AlNbO4 (space group P2_12_12), +1% biaxial strain in the (100) plane, other dimensions held by PBEsol → static dielectric constant ε_0 54 [experiment: unstrained AlNbO4 (C2/m): static permittivity 12 (ceramic, microwave frequency)]
ScPO4 (space group Cmcm) by PBEsol → static dielectric constant ε_0 12
Mg2BeCd3Se6 (space group P3m1) by PBEsol (remark: doubtful) → static dielectric constant ε_0 10
hexagonal La2O3, +2% uniaxial strain along [11-20], other dimensions held by PBEsol → static dielectric constant ε_0 29 [experiment: unstrained La2O3 (hexagonal, P-3m1): static permittivity 30]
KAg2PS4 (space group I-42m) by PBEsol → static dielectric constant ε_0 10
CdPb2SnS4 (space group C2/m) by PBEsol (remark: doubtful) → static dielectric constant ε_0 109
Cd5OS4 (space group I-4m2) by PBEsol (remark: doubtful) → static dielectric constant ε_0 12
InAlO3 (space group R3c), -3% biaxial strain in the (10-10) plane, other dimensions held by PBEsol → static dielectric constant ε_0 13
CsScH2P2O8 (space group P2_1/c), +4.5% uniaxial strain along [100] by r2SCAN → static dielectric constant ε_0 9
CsKCa2Bi2 (space group P4mm) by PBEsol (remark: doubtful) → static dielectric constant ε_0 13
CsNaGeF6 (space group P312) by PBEsol → static dielectric constant ε_0 5
YSb2O4Cl (space group P4/mmm) by PBEsol → static dielectric constant ε_0 35
α-Na2UO4 by PBEsol → static dielectric constant ε_0 11
Zr3Pt4Sb4 (space group I-42m) by r²SCAN+D3(BJ) → static dielectric constant ε_0 18
CsLaS2 (space group R-3m) by PBEsol → static dielectric constant ε_0 13
Cd2Zn2S3Se (space group P3m1), on the lattice of Mg2Zn2S3Se by PBEsol (remark: doubtful) → static dielectric constant ε_0 9
InGa3Al2N6 (space group C222), -1% biaxial strain in the (001) plane by PBEsol → static dielectric constant ε_0 10
AgP3O8 (space group C2/m) by PBEsol → static dielectric constant ε_0 7
KSbF4 (space group C2) by PBEsol → static dielectric constant ε_0 8
Mg4S2SeTe (space group P3m1), +1% biaxial strain in the (0001) plane by PBEsol → static dielectric constant ε_0 8
K2TaNbO6 (space group Cm) by r2SCAN → static dielectric constant ε_0 71 [experiment: KTa0.50Nb0.50O3 (alloy): static permittivity 290 (at 12.5 GHz, 350 nm film on R-plane sapphire, resonant cavity)]
2H-LiTaSe2 (space group P63/mmc) by PBEsol → static dielectric constant ε_0 16
K2TeCl4I2 (space group I4/m) by PBEsol → static dielectric constant ε_0 9
GeSiO3 (space group P2/c), on the lattice of SnSiO3 by PBEsol → static dielectric constant ε_0 10